Simulation summary

formula; symmetry; functional; remark; result
Au2Pd3Mg; Cmmm, no. 65; r2SCAN meta-GGA; -; "real part of the relative permittivity at 633 nm -7.2; imaginary part of the relative permittivity at 633 nm 17"
Ag8Te3Se; P1, no. 1; HSE06 hybrid DFT; -; calculated bandgap energy 0.60 eV
Rb2W2O7; Pbam; r2SCAN shifted to the HSE06 gap; -; "direct absorption edge (α = 1 μm⁻¹) 4.22 eV; calculated absorption onset energy minus bandgap 0.88 eV; direct absorption edge (α = 10 μm⁻¹) 4.33 eV; direct optical absorption coefficient α at λ = 589 nm 0.00 per μm; theoretical maximum power conversion efficiency of a 0.5 μm thick solar cell from direct absorption 0.0 %"
HgGeSb2; I-42d, no. 122; r2SCAN+rVV10; -; "elastic stiffness constant C11 71.8 GPa; elastic stiffness constant C12 39.3 GPa; elastic stiffness constant C13 40.9 GPa; elastic stiffness constant C33 68.2 GPa; elastic stiffness constant C44 31.7 GPa; elastic stiffness constant C66 31.6 GPa"
WTl2Cl8; C2/m, no. 12; r2SCAN+rVV10; -; atomic volume 30.6 Å3/atom
Fe5CaO7; Cmcm, no. 63; r2SCAN+U; -; "density of states effective mass for electrons 17 m_0; N_C (300 K) 1.8e+21 cm^-3; separation between the lowest conduction band and the next one of the same spin 0.00 eV; hole effective mass 11 m_0; valence band DOS mass 15 m_0; hole effective density of states (Nv) at 300 K 1.4e+21 cm^-3"
Zn15Cu4Pd; P4/mmm, no. 123; r2SCAN meta-GGA; -; "ε_2 at 0.5 eV excluding the intraband (Drude) term 69; ε_2 at 0.75 eV excluding the intraband (Drude) term 22; ε_2 at 1 eV excluding the intraband (Drude) term 12; ε_2 at 1.25 eV excluding the intraband (Drude) term 21; ε_2 at 1.5 eV excluding the intraband (Drude) term 25; ε_2 at 2 eV excluding the intraband (Drude) term 19"
C2H12N6O8S2Zn; I-42d, no. 122; r2SCAN+rVV10; -; formation enthalpy -0.83 eV per atom
IrSc6As2; P-62m, no. 189; r2SCAN meta-GGA; -; "plasma frequency 2.04 eV; root mean square (RMS) electron velocity on the Fermi surface 2.62 ×10⁵ m/s; resistivity–mean free path product (ρλ) 32.2 ×10⁻¹⁶ Ω m²; ħω_p,min 1.41 eV; plasma frequency along the direction where it is highest 2.92 eV; figure of merit ρλ along the optimal transport axis 15.9 ×10⁻¹⁶ Ω m²"
AlSc3Si2; Immm, no. 71; r2SCAN meta-GGA; -; mean imaginary part of the interband dielectric function from 800 to 2500 nm 23
Mn2Cr3V3; Pmmm, no. 47; r2SCAN meta-GGA; may be wrong, to judge by measurements; site-averaged Mn spin moment (incl. induced contributions) 2.51 μ_B
InGeF3; P21, no. 4; r2SCAN+rVV10 shifted to the HSE06 gap; -; "direct absorption edge (α = 1 μm⁻¹) 3.19 eV; calculated absorption onset energy minus bandgap 0.63 eV; direct absorption edge (α = 10 μm⁻¹) 3.61 eV; direct optical absorption coefficient α at λ = 589 nm 0.00 per μm; theoretical maximum power conversion efficiency of a 0.5 μm thick solar cell from direct absorption 2.2 %"
HfZrIn; I4mm; r2SCAN meta-GGA; -; "ε_2 at 0.5 eV excluding the intraband (Drude) term 18; ε_2 at 0.75 eV excluding the intraband (Drude) term 30; ε_2 at 1 eV excluding the intraband (Drude) term 21; ε_2 at 1.25 eV excluding the intraband (Drude) term 20; ε_2 at 1.5 eV excluding the intraband (Drude) term 28; ε_2 at 2 eV excluding the intraband (Drude) term 23"
In3Sr9N2; P-3m1, no. 164; r2SCAN meta-GGA; -; "elastic stiffness constant C11 62.8 GPa; elastic stiffness constant C12 15.0 GPa; elastic stiffness constant C13 10.7 GPa; elastic stiffness constant C33 66.1 GPa; elastic stiffness constant C44 20.3 GPa; elastic stiffness constant C14 -3.0 GPa"
Ga2AuPdBa; P4/nmm, no. 129; r2SCAN meta-GGA; -; "Bader partial charge averaged over Ba sites 1.30 e; Bader partial charge averaged over Pd sites -0.72 e; Bader partial charge averaged over Au sites -1.14 e; Bader partial charge averaged over Ga sites 0.28 e"
Ca2MgSi2; P4/mbm; r2SCAN meta-GGA; -; "ε_2 at 3 eV excluding the intraband (Drude) term 14; ε_2 at 5 eV excluding the intraband (Drude) term 5.4"
KH2F8As; C2/m, no. 12; HSE06 hybrid DFT; -; calculated bandgap energy 8.30 eV
MoAg6F12; R-3, no. 148; r2SCAN meta-GGA; -; net magnetization 0.00 μB per atom
Rb2Pb3I8; C2/m; r2SCAN+rVV10; -; "Rb 4p orbital occupancy per atom 6.0; band center ε_4p − E_VBM of occupied Rb states -9.98 eV; Pb 6s orbital occupancy per atom 2.0; band center ε_6s − E_VBM of occupied Pb states -6.64 eV; Pb 6p orbital occupancy per atom 1.6; I 5p orbital occupancy per atom 5.4"
orthorhombic MgB12C2; -; r2SCAN shifted to the HSE06 gap; -; "a-axis refractive index at 589 nm 2.81; refractive index at 589 nm for light polarized along b 2.79; refractive index at 589 nm for light polarized along c 2.87"
AuMoV2; P4/mmm, no. 123; r2SCAN meta-GGA; -; "modulus of elasticity in shear 87.3 GPa; E 226 GPa; Poisson's ratio 0.30; ρ 10.9 g/cm³; bulk modulus 186 GPa; elastic anisotropy (universal index) 0.07"
CaCuIn4; Cmcm; r2SCAN meta-GGA; -; "CIE L* 88; CIE 1976 a* coordinate 1; CIELAB b* (+ yellow, − blue) 1; CIELAB chroma 1"
NbTeSe2; P2/m; r2SCAN+rVV10; -; "Nb 4d orbital occupancy per atom 4.1; Te 5s orbital occupancy per atom 1.9; normalized first moment of the occupied Te 5s projected density of states about E_F -11.11 eV; Te 5p orbital occupancy per atom 4.1; normalized first moment of the occupied Te 5p projected density of states about E_F -2.58 eV; Se 4p orbital occupancy per atom 4.3"
Sc7Y; Immm, no. 71; r2SCAN meta-GGA; -; "NN Sc–Sc separation 3.14 Å; NN Y–Y separation 3.26 Å"